Calculated properties

AgRh3 in Pm-3m, #221
functional: PBEsol
remark: doubtful
density of states within about 0.4 eV of the Fermi level: 1.594 states/eV per atom